La$_4$Zn$_4$AsP$_3$ (space group Imm2) by PBEsol → E$_{form}$ -0.9 eV atom⁻¹
Li2TiO3 (space group Cmmm) by WC → E$_{form}$ -2.8 eV atom⁻¹; vs expt.: Li2TiO3 (C2/c): formation enthalpy = -1670.7 kJ/mol (298.15 K)
CdMg2S3 (space group Cc) by PBEsol → E$_{form}$ -1.2 eV atom⁻¹
Ti$_2$GaC (space group R3m) by TM → E$_{form}$ -0.8 eV atom⁻¹
MnGe4 (space group Im-3m) by PBEsol → E$_{form}$ 0.1 eV atom⁻¹
Zr2Nb2CN (space group P3m1) by PET-MAD-S 1.6 (machine-learned potential) → E$_{form}$ -0.9 eV atom⁻¹
Cu$_3$AgBr$_4$ (space group P$\bar{4}$3m) by MS0 → E$_{form}$ -0.3 eV atom⁻¹
Mg$_2$TeS (space group Pm) by r²SCAN+D3(BJ) (remark: doubtful: it includes the strain energy of another functional's geometry) → E$_{form}$ -1.3 eV atom⁻¹
Mo$_2$MnS$_2$Se$_4$ (space group P3m1) by r²SCAN+rVV10 (remark: not the ground state) → E$_{form}$ -0.7 eV atom⁻¹
Zn6In2N (space group Fm-3m) by PBEsol → E$_{form}$ 0.2 eV atom⁻¹
Ag$_2$GaBSSe$_3$ (space group P1) by PET-OMat-S (machine-learned potential) → E$_{form}$ -0.3 eV atom⁻¹
CaZn$_2$Al (space group R$\bar{3}$m) by rev-vdW-DF2 (remark: doubtful: it includes the strain energy of another functional's geometry) → E$_{form}$ -0.2 eV atom⁻¹
Pt$_3$STe$_3$Se$_2$ (space group R3) by HSE06+D3(BJ) → E$_{form}$ -0.5 eV atom⁻¹
Rb2LiIrCl6 (space group I4/m) by SG4 → E$_{form}$ -1.3 eV atom⁻¹
CsBH$_4$ (space group F$\bar{4}$3m) by PET-OMAD-S (machine-learned potential) → E$_{form}$ -0.4 eV atom⁻¹; vs expt.: CsBH4 (Fm-3m): formation enthalpy = -63 kcal/mol, or -0.455 eV/atom
zircon-type ScPO4 (space group I41/amd) by PBEsol → E$_{form}$ -3.0 eV atom⁻¹
ZrZn$_2$Ge (space group I4/mmm) by r²SCAN+rVV10 → E$_{form}$ -0.3 eV atom⁻¹
CaYAsS (space group R3m) by rSCAN (remark: doubtful: it includes the strain energy of another functional's geometry) → E$_{form}$ -2.1 eV atom⁻¹
BaHN (space group I4mm) by PBEsol → E$_{form}$ -0.7 eV atom⁻¹; vs expt.: BaHN (Fm-3m): formation enthalpy = -53.8 kcal/mol (298 K)
Ti$_2$ZrN$_3$ (space group I4/mmm) by r2SCAN → E$_{form}$ -1.9 eV atom⁻¹
WMoSiN (space group Pmm2) by PBEsol → E$_{form}$ -0.2 eV atom⁻¹
HfPd$_2$Cu (space group I4/mmm) by rVV10 → E$_{form}$ -0.6 eV atom⁻¹
Zr$_4$GaGeC$_2$ (space group P$\bar{6}$m2) by MS-B86bl → E$_{form}$ -0.9 eV atom⁻¹
TiRuIrAl (space group F-43m) by LDA → E$_{form}$ -1.0 eV atom⁻¹